Calculations on the reaction Ru(C2H5)Cp(CO)2* → Ru(C2H5)(CO)2* + (Cp)* on Ru(10-15) with rev-vdW-DF2 (remark: this method puts whole depositions too far uphill) yield a reaction energy (each species adsorbed separately) of -1.96 eV.